First-principles data

Calculations on AcRh3Sn2 (P6/mmm) with DFT-r2SCAN yield a ΔE_f of -0.71 eV atom⁻¹.
With DFT-r2SCAN, we obtain for HfTiC (C2/m) a ΔE_f of -0.70 eV atom⁻¹.